| compound | symmetry | system | functional | remark | result |
|---|---|---|---|---|---|
| He + N system (two neutral atoms in free space) | - | lowest-energy state found, with respect to the isolated atoms | scalar-relativistic CCSD(T) | not checked against measurements | interaction potential at an internuclear distance of 0.05 Å 3042.0 eV; interaction potential at an internuclear distance of 0.07 Å 1970.0 eV; interaction potential at an internuclear distance of 0.1 Å 1209.2 eV; interaction potential at an internuclear distance of 0.125 Å 874.9 eV; interaction potential at an internuclear distance of 0.15 Å 661.7 eV; interaction potential at an internuclear distance of 0.2 Å 407.7 eV |
| a-HfO<sub>2</sub> with a surface OH coverage of 6.7 per nm² | - | reaction MoO2Cl2 → MoO2Cl* + Cl* at a full inhibitor layer of acetylacetone (enol) (bound by Hacac + OH* → C5H7O2* + H2O; 3.3 per nm²), less one molecule per cell,, A = 1.19 nm², P = 10 Pa | transition-state theory on r2SCAN+rVV10 | not checked against measurements; from a constrained structure, not a true saddle; one patch of a glass that a learned potential made; the product can fall back, so it assumes a further step that takes 1 s; the top may be a constrained point on the way into the layer; with estimated vibrations | log10(r<sub>net</sub> / s⁻¹) per site at 250 °C, competing reactions neglected -2.2; log10(r<sub>net</sub> / s⁻¹) per site at 400 °C, competing reactions neglected -4.2; log10(r<sub>net</sub> / s⁻¹) per site at 550 °C, competing reactions neglected -5.9 |
| OH-terminated amorphous SiO<sub>2</sub> (4.1 OH nm⁻²) | - | band of the torsion of OH bonded to Si (one mode per cell) at the reacting site before the step O-H* + Hf(NEtMe)4 → O-Hf(NEtMe)3* + HNEtMe, 1.5 nm² surface cell | r2SCAN+rVV10 | such values missed their lab check in r2SCAN+rVV10; one small patch, and a learned potential made the glass; less sure, as it couples to atoms that were held | wave number (harmonic) 504 1/cm; harmonic vibrational frequency upon H-to-D isotopic substitution 365 1/cm |
| 4H-silicon carbide | P6<sub>3</sub>mc | pair made of a titanium-for-silicon substitution and a carbon vacancy defect, C_h–Si_k site pair, total magnetization 1 μ_B (q = +1) and 0 μ_B (q = 0) | HISS | the spin is unsure; a lower electronic state was found; such values missed their lab check | vertical luminescence energy for conduction-band electron capture, initial defect charge +1 1.40 eV; E<sub>abs</sub> for electron photoemission to the conduction band from q = 0 (vertical) 2.51 eV; classical (Franck-Condon) emission energy for radiative hole capture at charge 0 1.17 eV; E<sub>abs</sub> for hole photoemission to the valence band from q = +1 (vertical) 2.28 eV |